Simulation summary

1. bare Rh(111) surface, surface Rh atom (bonded to 2 H and 9 Rh; 0.2 Å above the adsorbate-free surface's top heavy atom) beside intact adsorbed H2, adsorbed at an areal density of 1.01/nm²: r²SCAN+rVV10 (remark: partly dissociated, with a bond stretched by over 18%; at best metastable, as a reacted form is lower) interatomic distance between bonded Rh and H atoms 1.63 Å, d<sub>min</sub>(Rh–Rh) 2.70 Å, length of the longest rhodium–rhodium bond 2.77 Å